Simulation summary

compound	space group	theory	interband ε_2 at 0.5 eV	interband ε_2 at 0.75 eV	interband ε_2 at 1 eV	interband ε_2 at 1.25 eV	interband ε_2 at 1.5 eV	interband ε_2 at 2 eV
CuAu6Zn5	Cmmm	r2SCAN	33	27	10	5.1	3.5	4.2